SbSeI in P3m1 | r2SCAN+rVV10 | magnetization M 0.00 Bohr magnetons per atom
YTaC2 in No. 166 | linear response in PBEsol | λ 0.27
Sc2(CN2)3 in R-3c | r2SCAN meta-GGA | calculated VBM–CBM gap 3.68 eV
PtI2 in No. 14, temperature: 300, carriers: electrons, doping: 19 | r2SCAN meta-GGA | CBM deformation potential E_def 1.6 eV | AMSET input high-frequency relative permittivity 7.8